Crystal; Symmetry; Case; Theory; DOS near EF (about ±0.2 eV) [states/eV per atom]
tetragonal V3Ta5; P4/mmm, no. 123; +2% (001) biaxial strain, out-of-plane dimension fixed; OFR2; 1.724